ordered Mg0.5Zn0.5O in Pmc2_1, #26, gallium on the magnesium site, chemically ordered alloy by DD-RSH-CAM → Ga–O nearest-neighbour bond length for charge +1 1.85 Å, off-centre displacement of the Ga atom at charge +1 0.00 Å